DFT results

C-type yttria, Ca–Ca defect pair (CaY–CaY); r2SCAN; metastable charge-state transition level (-1/0) referenced to the VBM: 0.17 eV; metastable charge-state transition level (-2/-1) referenced to the VBM: 0.51 eV
CuAu-type In0.5Ga0.5As, Be–vacancy defect pair (BeGa–VAs), ordered alloy phase; r2SCAN; metastable charge-state transition level (+1/+2) referenced to the VBM: 0.03 eV